Simulation summary

α-cristobalite SiO2(101) with 4.9 single silanols per nm², reaction O-B(OEt)2* + H2O → O-B(OH)(OEt)* + EtOH (co-reactant's ligand exchange; following O-H* + B(OEt)3 → O-B(OEt)2* + EtOH; the grafted B is bonded to one O of the surface), 1.63 nm² cell | RPBE//r²SCAN+rVV10 (remark: r2SCAN+rVV10 missed its lab check on barriers) | activation barrier (from the adsorbed state) 0.95 eV | transition-state energy (relative to the separated reactants) 0.55 eV | reverse barrier (from the adsorbed products) 0.88 eV | overall barrier (largest rise from any state to a later one, desorption included) 0.95 eV
H-passivated Ge(001)-(2×1), reaction SnCl2(g) + H* → SnHCl2* (insertion in a surface bond) at a surface Ge atom, 2.56 nm² cell | RPBE//r²SCAN+rVV10 (remark: not checked against measurements; a lower path may exist) | activation barrier (from the adsorbed state) 1.21 eV | transition-state energy (relative to the separated reactants) 1.47 eV | reverse barrier 1.37 eV | overall barrier (largest rise from any state to a later one) 1.47 eV
(2×1) Si₀.₅Ge₀.₅(100) with one hydrogen atom chemisorbed on each atom of the surface dimers, etch step (*Ge)2(*SiH)Ge• + SF4(g) → (*Ge)2(*SiH)GeF + SF3(g) (the dangling bond taking F from SF4), 1.22 nm² cell | r²SCAN+rVV10 (remark: this method missed its lab check on barriers; one random arrangement of the alloy; semilocal DFT tends to lower or remove radicals' barriers) | activation barrier (from the adsorbed state) 0.48 eV | transition-state energy (relative to the separated reactants) -0.04 eV | reverse barrier (from the adsorbed products) 1.13 eV | overall barrier (largest rise from any state to a later one, desorption included) 0.48 eV
amorphous Si3N4 with 4.3 NH2 and 4.3 NH per nm², etch step (*N)2(*NH)SiF + HF(g) + NH3(g) → (*N)(*NH)SiF2 + *NH + NH3(g) (HF breaking the Si-N back bond (to *N), with NH3 as the proton's relay), at the Si that starts bonded to F at 1.61, N at 1.70, N at 1.78 and N at 1.82 Å, whose 1.78 Å bond breaks, 1.16 nm² cell | r²SCAN+rVV10 (remark: this method missed its lab check on barriers; a higher saddle may lie on the way; its edge-sharing tetrahedra may be unusually reactive; one patch of a glass that a learned potential made; one site of one small amorphous model; other bonds change too; the saddle covers only part of the step; the surface is metastable, as it has a lower form) | activation barrier (from an intermediate) 2.22 eV | transition-state energy (relative to the separated reactants) -0.39 eV | reverse barrier (from an intermediate) 1.72 eV
Si(100)(2×1) with two H atoms per dimer (one on each Si), etch step (*Si)2(*SiH)SiH + HCl(g) → (*Si)2SiHCl + *SiH2 (HCl breaking the Si-Si dimer bond; biaxially strained by +2%), 1.23 nm² cell | RPBE//r²SCAN+rVV10 (remark: r2SCAN+rVV10 missed its lab check on barriers) | activation barrier (from the adsorbed state) 1.44 eV
hydroxylated monoclinic-phase HfO₂(001) at 7.6 bridging OH per nm², reaction O-H* + TiCl4 → O-TiCl3* + HCl (first ligand exchange), 1.06 nm² cell | r²SCAN+rVV10 (remark: this method missed its lab check on barriers; a lower path may exist) | activation barrier (from the adsorbed state) 1.61 eV | transition-state energy (relative to the separated reactants) -0.59 eV | reverse barrier (from an intermediate) 1.53 eV
amorphous Si2N2O with 1.7 NH2, 3.4 OH and 3.4 NH per nm², etch step (*NH)(*O)SiF2 + HCl(g) → (*NH)SiClF2 + *OH (HCl breaking the Si-O back bond; once the site has reacted with 1 HF), at the Si that starts bonded to F at 1.58, F at 1.60, O at 1.62 and N at 1.68 Å, whose 1.62 Å bond breaks, 1.18 nm² cell | RPBE//r²SCAN+rVV10 (remark: r2SCAN+rVV10 missed its lab check on barriers; a higher saddle may lie on the way; a proton is already shared or passed in the adsorbed state; its edge-sharing tetrahedra may be unusually reactive; one patch of a glass that a learned potential made; one site of one small amorphous model; the saddle covers only a later part of the step; the surface is metastable, as it has a lower form) | activation barrier (from the adsorbed state) 2.16 eV
hydroxylated hexagonal La₂O₃(0001) surface with 10.0 OH/nm², reaction O-H* + O-La(C5H5)2* → (O)2La(C5H5)* + CpH (later ligand exchange; following O-H* + LaCp3 → O-La(C5H5)2* + CpH; the grafted La is bonded to one O and two OH of the surface), 1.20 nm² cell | r²SCAN+rVV10 (remark: this method missed its lab check on barriers) | activation barrier 1.08 eV | reverse barrier (from the adsorbed products) 0.03 eV | overall barrier (largest rise from any state to a later one, desorption included) 1.81 eV
GaAs(110), with one OH on each top Ga and one H on each top As, reaction O-H* + ZnEt2 → O-ZnEt* + C2H6 (first ligand exchange), 1.35 nm² cell | rev-vdW-DF2//r²SCAN+rVV10 (remark: r2SCAN+rVV10 missed its lab check on barriers) | activation barrier (from the adsorbed state) 0.79 eV | transition-state energy (relative to the separated reactants) 0.14 eV | reverse barrier (from the adsorbed products) 1.61 eV | overall barrier (largest rise from any state to a later one, desorption included) 0.79 eV